* a-Si3N4 with 4.3 NH2/nm² and 4.3 NH/nm², reaction N-H* + HfCl4 → N-HfCl3* + HCl at a full inhibitor layer of dichlorodimethylsilane (bound by SiMe2Cl2 + H* → SiC2H6Cl* + HCl; 2.6 per nm²), less one molecule per cell,, supercell area of 1.16 nm²: optB88-vdW//r²SCAN+rVV10 (remark: not checked against measurements; from a constrained structure, not a true saddle; its edge-sharing tetrahedra may be unusually reactive; one patch of a glass that a learned potential made; the products lie above the transition state; the slab has a lower form) ETS − E(separated reactants) -0.53 eV, transition-state destabilization by the inhibitor (positive if raised), inhibited minus uninhibited surface at their respective best sites 0.70 eV
* e + Ir(CO)(PH3) → CO + Ir(PH3)+ + 2e (dissociative ionization, gas phase): PBE0-D3(BJ)//ωB97X-D3(BJ) (remark: not checked against measurements) Eth (thermochemical, 0 K) 9.90 eV